Calculated properties

Task: estimate the r2SCAN+U result for AgMnP2O7 in P2_1/c.
Answer: ΔE_f -2.1 eV/atom

Task: estimate the r2SCAN+rVV10 result for C12H10I3N2Sb in P-1.
Answer: ΔE_f 0.0 eV/atom

Task: estimate the r2SCAN+rVV10 result for Al2AmTe4 in P4/nbm.
Answer: ΔE_f -0.9 eV/atom

Task: estimate the r2SCAN+rVV10 result for NaPuSn2Te4 in P2/m.
Answer: ΔE_f -0.8 eV/atom